We ran LAK on WCrO6 (Imma) (remark: doubtful: it includes the strain energy of another functional's geometry) and found that its formation energy is -1.81 eV per atom.
When Hf2ZrTiSe8 (P-3m1) is calculated with rev-vdW-DF2, the formation energy is -1.29 eV per atom.
We ran PET-OMat-S (machine-learned potential) on In2GaAl3Sb5As (Cm) and found that its formation energy is -0.15 eV per atom.
When Ti2SiGe (C2/m) is calculated with DFT-LDA (remark: doubtful: it includes the strain energy of another functional's geometry), the formation energy is -0.59 eV per atom.
When CuSn4 (Ccce) is calculated with r2SCAN meta-GGA (remark: doubtful: it includes the strain energy of another functional's geometry), the formation energy is 0.13 eV per atom.
When Co4GeSi3 (Pm) is calculated with PET-OMat-S (machine-learned potential), the formation energy is -0.42 eV per atom.
We ran PET-OMat-S (machine-learned potential) on a freestanding sheet of Bi3Se4 (R-3m) (1 layer) (remark: doubtful: it includes the strain energy of another functional's geometry) and found that its formation energy is -0.30 eV per atom.
We ran rev-vdW-DF2 on SnZnSe2 (R3m) (remark: doubtful: it includes the strain energy of another functional's geometry) and found that its formation energy is -0.41 eV per atom.
When V3Cr3Si2 (R32) is calculated with r2SCAN meta-GGA, the formation energy is -0.38 eV per atom.
We ran r2SCAN meta-GGA on magnesium metagermanate ilmenite (remark: doubtful: it includes the strain energy of another functional's geometry) and found that its formation energy is -2.40 eV per atom. In the lab, MgGeO3 (phase not stated) shows a formation enthalpy of -1208.3 kJ/mol (298 K).
When Zr3GeSi2N8 (Pm) is calculated with DFT-LDA (remark: doubtful: it includes the strain energy of another functional's geometry), the formation energy is -1.24 eV per atom.
We ran LAK on GaAl4Sb5 (Imm2) (remark: doubtful: it includes the strain energy of another functional's geometry) and found that its formation energy is -0.24 eV per atom.
When CsCl-type CsI (Pm-3m) is calculated with PBE+D3(BJ) (remark: doubtful: it includes the strain energy of another functional's geometry), the formation energy is -1.81 eV per atom. Experimentally, it has a formation enthalpy of -337 kJ/mol, or -1.75 eV/atom (298 K).
When In2Ga2PAs3 (C2) is calculated with DFT (PBE), the formation energy is -0.29 eV per atom.
We ran DFT (PBE) on Pd6Si2Ge (P-6) and found that its formation energy is -0.64 eV per atom.
When In3GaAlAs5 (R3m) is calculated with DFT (PBEsol), the formation energy is -0.24 eV per atom.
When RbCd2Hg2As3 (P-4m2) is calculated with LAK (remark: doubtful: it includes the strain energy of another functional's geometry), the formation energy is -0.03 eV per atom.
We ran r2SCAN meta-GGA on TlGaSeTe (Fmmm) (remark: doubtful: it includes the strain energy of another functional's geometry) and found that its formation energy is -0.55 eV per atom.
When quartz-type germanium oxide is calculated with r2SCAN meta-GGA (remark: doubtful: it includes the strain energy of another functional's geometry), the formation energy is -1.74 eV per atom. In experiments on it, the formation enthalpy is -557.82 kJ/mol (hexagonal, 298 K).
We ran DFT (PBEsol) on Re3Ir (I4/mmm) and found that its formation energy is -0.09 eV per atom.
We ran vdW-DF-C09 on Ti5VO10 (Amm2) (remark: doubtful: it includes the strain energy of another functional's geometry) and found that its formation energy is -3.15 eV per atom.
We ran r2SCAN meta-GGA on Ru2Cu3Al5 (C2/m) (remark: doubtful: it includes the strain energy of another functional's geometry) and found that its formation energy is -0.50 eV per atom.
We ran PET-MAD-S 1.6 (machine-learned potential) on Al2Ga2Sb3Bi (Pmm2) and found that its formation energy is -0.18 eV per atom.
We ran optB88-vdW on Hf2N2O (C2/m) (remark: doubtful: it includes the strain energy of another functional's geometry) and found that its formation energy is -2.59 eV per atom.
We ran PET-OMat-S (machine-learned potential) on Th3Co3SnPb2 (Amm2) and found that its formation energy is -0.35 eV per atom.
We ran DFT (PBE) on InGaScAlO6 (Cm) and found that its formation energy is -2.37 eV per atom.
When FeNi2 (Pmmm) is calculated with DFT-LDA (remark: doubtful: it includes the strain energy of another functional's geometry), the formation energy is -0.03 eV per atom.
When ZrSnSiGeO8 (Pmmm) is calculated with DFT (PBE) (remark: doubtful: it includes the strain energy of another functional's geometry), the formation energy is -2.01 eV per atom.
When Ba3Al2Si2 (Immm) is calculated with DFT (PBE), the formation energy is -0.38 eV per atom.
We ran MACE-MPA-0 (machine-learned potential) on HfSnGe4Si2O16 (Cm) and found that its formation energy is -2.21 eV per atom.
We ran PBE+D3(BJ) on ZrTiS6 (Pm) and found that its formation energy is -1.26 eV per atom.
We ran PET-MAD-S 1.6 (machine-learned potential) on Zn4Si3GeN8 (P1) and found that its formation energy is -0.75 eV per atom.